{"formula": "amorphous InGaZnO4", "case": "O atom (bonded to 1 Ga and 3 Zn; to 1 In, 1 Ga and 3 Zn without the defect; 2.77 Å from the defect) at an O vacancy (charge +2; the missing O was bonded to 2 In, 1 Ga and 1 Zn; nearest metals Ga at 2.2 Å, Zn at 2.4 Å, In at 2.4 Å, In at 3.0 Å and Zn at 3.4 Å)", "xc": "DFT-r2SCAN", "remark": "not checked against measurements; a learned potential made the glass; without the cell's charged background, about 0.2 eV higher per unit of positive charge; with the core hole its sign may differ", "initial-state O 1s core-level binding energy shift relative to the O average in the defect-free film [eV]": 0.15, "defect-induced initial-state shift in the O 1s binding energy of the same atom [eV]": -0.07}